Calculated properties

According to r2SCAN+D3(BJ)-ATM, C7H6BrN3O4S2 in P1 (remark: doubtful) has a harmonic mean of the directional hole effective masses of 4.812 m0.

According to r2SCAN+D3(BJ), Kr in Fm-3m, no. 225 (+2% biaxial strain in the (111) plane) (remark: doubtful) has a harmonic mean of the directional hole effective masses of 2.145 m0.

At the LDA level, C10H6Cl6N2O2 in P-1, no. 2 (remark: doubtful) shows a harmonic mean of the directional hole effective masses of 4.808 m0.

According to v2-sregTM, Al1 Na1 S2 in R-3m, no. 166 (remark: doubtful) has a harmonic mean of the directional hole effective masses of 0.811 m0.